Calculations on Si3Ge (P-4m2) with Mn on 6.25% of the Ge sites (7.5×10²⁰ cm⁻³) (ordered alloy, periodic array of neutral dopants, at the undoped r2SCAN lattice, no spin-orbit coupling) with TASK on r2SCAN geometries (remark: not checked against measurements; its carriers are neither clearly free nor bound; the valence band edge is ill-defined) yield a mean energy of the minority-spin Mn d level in the conduction band above the valence band edge of 1.93 eV, a minimum energy of the minority-spin Mn d band within the conduction band, measured from the valence-band edge of 1.20 eV, an E_top of the minority-spin Mn d conduction-band level − E_VBM of 3.25 eV, a filling fraction of the minority-spin Mn d level resonant with the conduction band of 0.0 % and a localisation on Mn of the minority-spin Mn d level resonant in the conduction band of 42 %.